PET-OMat-S (machine-learned potential) predicts that Ge substituting for P (next to 4 Al) in ordered Ga0.2Al0.8P (space group I-4) (substituted fraction x = 1/15) has an energy of substitution of 2.2 eV. BLYP predicts that Sc3In3Ga2BAl3N12 (space group P3) (remark: doubtful: it includes the strain energy of another functional's geometry) has a ΔE_mix vs. P31m Sc3Ga5BAl3N12 and P31m Sc3In5BAl3N12 of 10.21 meV/atom. rev-vdW-DF2 gives ZnSiN2 (space group R-3m) a CBM effective mass of 0.42 m_e. DFT (PBEsol) predicts that a zinc-blende BiGa(110) slab (4.5 Å thick) has a surface energy per unit area of 0.4 J m-2.